{"formula": "tetragonal ZrMnPt2", "sg": "No. 123", "xc": "SOGGA", "density of states within about 0.4 eV of the Fermi energy [states/eV per atom]": 0.575, "spin polarization ratio near the Fermi energy [%]": -79.05, "max. atomic spin moment ms [μB]": 3.069}
{"formula": "trigonal Fe6BSi2", "sg": "No. 157", "case": "neutral Fe_{Si} defect, supercell size: 27 atoms", "xc": "HSE06 hybrid DFT", "density of states within about 0.4 eV of the Fermi energy [states/eV per atom]": 0.268, "spin polarization ratio near the Fermi energy [%]": -52.59, "total magnetic moment per cell [μB]": 47.52, "max. atomic spin moment ms [μB]": 3.076}
{"formula": "tetragonal BaTiPt", "sg": "No. 129", "case": "Ag_{Pt} defect, 1 of 8 replaced", "xc": "MS0", "density of states within about 0.4 eV of the Fermi energy [states/eV per atom]": 1.098}
{"formula": "D024 TiPt3", "case": "Cu_{Pt} defect (site 2 of 2), 1 of 24 replaced", "xc": "GGA-PBEsol", "density of states within about 0.4 eV of the Fermi energy [states/eV per atom]": 0.568}
{"formula": "orthorhombic La5IrGa2", "sg": "No. 55", "case": "neutral V_{La} defect (next to 1 Ir), supercell size: 32 atoms", "xc": "HSE06 hybrid DFT", "density of states within about 0.4 eV of the Fermi energy [states/eV per atom]": 0.755}
{"formula": "triclinic NiIrCu12", "sg": "No. 2", "xc": "vdW-DF3-opt1", "density of states within about 0.4 eV of the Fermi energy [states/eV per atom]": 0.538}
{"formula": "rhombohedral Ti2GeN", "sg": "No. 166", "case": "neutral V_{Ge} defect, supercell size: 28 atoms", "xc": "optB88-vdW", "density of states within about 0.4 eV of the Fermi energy [states/eV per atom]": 0.648}
{"formula": "orthorhombic Sc6Cu5Zn", "sg": "No. 65", "xc": "HISS", "density of states within about 0.4 eV of the Fermi energy [states/eV per atom]": 0.501}